Computed values

one Na atom on free-standing graphene with a single C vacancy under 2% biaxial tensile strain / RPBE on r²SCAN+rVV10 geometries (remark: the same calculation in r2SCAN+rVV10 missed its lab check) / relative energy of the deepest site (zero: adatom on pristine sheet): -1.07 eV
single F atom on free-standing 1H-MoS2 (monolayer), O_S substitutional defect on the upper face / HSE06-D3(BJ) on r²SCAN+rVV10 geometries (remark: barely checked against measurements) / ΔE vs a pristine-sheet adatom (deepest site): -0.01 eV